Calculated properties

According to PBEsol, PdNiGe$_2$ in P2$_1$/m has a DOS within ~0.2 eV of E$_F$ of 0.319 states/eV per atom.

At the PBE level, KMgAs in Pmmn (under -3% of biaxial strain in the (100) plane (on the ordered crystal's own axes)) shows an a of 4.440 Å, a unit cell dimension b of 4.632 Å and a c-axis length of 7.632 Å.

According to PET-OMAD-S (machine-learned potential), Ge$_2$SbAuTe$_5$ in P3m1 (remark: without LO-TO splitting) has a highest phonon wavenumber at q = 0 (without LO–TO splitting) of 168 cm⁻¹.

According to PBE, the (100) surface plane of CuGaS$_2$ (copper gallium disulfide) in Pmn2$_1$ (7.5 Å film) has an ionization potential (IP) of 5.34 eV.

At the r²SCAN level, ordered Al$_{0.25}$Ga$_{0.75}$N in Cm shows an electron effective mass of 0.22 m_e.

According to r²SCAN, a neutral vacant Ti site in TiVGe$_4$ in F222 (36-atom cell) has an average outward breathing displacement of the defect's nearest neighbours of -0.072 Å and a largest host-atom relaxation distance of 0.159 Å.

At the PBEsol level, a neutral O interstitial in NiCr$_2$O$_4$ (nickel chromite) in Fd$\bar{3}$m (28-atom cell) shows a DOS within ~0.4 eV of E$_F$ of 0.484 states/eV per atom, a spin polarization near E$_F$ of 83.91 %, a total spin moment m$_s$ of the cell of 14 μB and a largest single-site spin moment (m$_{max}$) of 2.623 μB.

In the lab, ZrO2 (phase not stated) shows an electron affinity of 2.5 eV. According to HSE06@PBE, the (110) surface of anatase-type ZrO2 in I41/amd (7.1 Å film) has a conduction band minimum below the vacuum level of 1.90 eV.

According to WC, a two-dimensional (2D) nanosheet of ordered MoS$_{1.5}$Te$_{0.5}$ (remark: doubtful) has an ionization potential (IP) of 5.92 eV.

According to r²SCAN, the (100) surface plane of SrPd$_2$Ge$_2$ in I4/mmm (4.4 Å film) has an avg. NN distance r$_{NN}$ of 2.582 Å, a slab thickness between the outermost nuclei of 2.513 Å and a closest atom–atom distance of 2.477 Å.

At the B3LYP level, a neutral vacant W site in 2H-tungsten diselenide (24-atom cell) (remark: doubtful: the moment doesn't fit the electron count, so bands are partly filled on this k-mesh) shows a total spin moment m$_s$ of the cell of 1.5 μB and a largest single-site spin moment (m$_{max}$) of 0.170 μB.

According to PBEsol+D3(BJ), BiSbTe3 in R3m (remark: doubtful: the gap is so narrow that the bands may be crossed or inverted) has a calculated lowest direct band-gap energy E$_{dir}$ of 0.080 eV.